DFT results

compound	symmetry	system	method	remark	result
ZnInGaO₄	R3m, no. 160	Arᵢ	DD-RSH-CAM	the carriers may be the host's own; a lower state may be missing; the host's gap may be too wide; this method missed its lab check	E(+2/0) - E_VBM 3.12 eV; E_CBM - E(+2/0) 1.34 eV
ferroelectric orthorhombic HfO₂	-	Er(Hf)	DD-RSH-CAM	this method missed its lab check; 4f levels left out	E(+1/-1) - E_VBM 1.46 eV; E_CBM - E(+1/-1) 5.64 eV